DFT results

Crystal  Case  Theory  Remark  Result
adsorbate-free W (110) facet  C atom (bonded to 3 H and C; C-C 1.50 Å) of intact adsorbed acetone, coverage 0.88 per nm²  r2SCAN ΔSCF on r2SCAN+rVV10 geometries  its lab check passed, but had no case like this  Fermi-referenced C 1s XPS binding energy calibrated to a single measured peak 284.60 eV
ion-pair production in the gas phase (e + SnF2(OH) → SnF(OH)⁺ + F⁻ + e)  -  r2SCAN-D4//ωB97X-D3(BJ)  not checked against measurements  thermodynamic threshold (T = 0 K) 9.64 eV
dissociative (e,2e) reaction of gas-phase BF2(OH) leading to neutral BF(OH) and the F⁺ ion  -  r2SCAN-D4//ωB97X-D3(BJ)  not checked against measurements  thermodynamic threshold (T = 0 K) 24.60 eV
dissociative (e,2e) reaction of gas-phase NiHF leading to neutral NiF and the H⁺ ion  -  CCSD(T)//ωB97X-D3(BJ)  not checked against measurements  thermodynamic threshold (T = 0 K) 16.39 eV
formation of the ion–neutral complex InO⁺ from In(O)H by electron impact in the gas phase (other products: H + 2e⁻)  -  CCSD(T)//ωB97X-D3(BJ)  not checked against measurements  thermodynamic threshold (T = 0 K) 11.43 eV
a-In–Ga–Zn–O with cation ratio In:Ga:Zn = 2:1:2  O atom (neighbours Zn at 1.90 Å (which has 3 O), In at 2.21 Å (4 O), In at 2.27 Å (4 O), In at 2.37 Å (6 O); 2.87 Å from the defect) at an O vacancy (charge +1; the missing O was bonded to 1 In and 3 Zn; nearest metals In at 2.2 Å, Zn at 2.2 Å, Zn at 2.3 Å, Zn at 2.5 Å and Zn at 3.7 Å)  LAK on r2SCAN geometries  not checked against measurements; a learned potential made the glass; it may ionize in a larger cell; this form is never the stable one in HSE06  ¹⁷O isotropic hyperfine coupling constant -97.0 MHz; ¹⁷O hyperfine principal value (smallest in magnitude) -86.0 MHz; oxygen-17 principal hyperfine parameter A of intermediate magnitude -86.0 MHz; ¹⁷O hyperfine tensor eigenvalue of greatest magnitude -118 MHz
amorphous InGaZnO4 of low density (4.75 g/cm³)  In atom (bonded to 5 O; 3.91 Å from the defect) at an O vacancy holding one H (charge +1; as H on metal; the missing O was bonded to 2 In and 1 Ga; nearest metals Ga at 1.9 Å, In at 2.1 Å, In at 2.5 Å, Ga at 3.3 Å and In at 3.7 Å)  r2SCAN  such values missed their lab check, which had only other elements; a learned potential made the glass; the sign means little, as η is near 1  ¹¹⁵In quadrupole coupling C_Q (eQV_zz/h) -229 MHz; electric-field-gradient (EFG) asymmetry η 0.90
the gas-phase dissociation SbHF⁺ → SbH⁺ + F  -  ωB97M-V//ωB97X-D3(BJ)  not checked against measurements  dissociation energy D_0 4.12 eV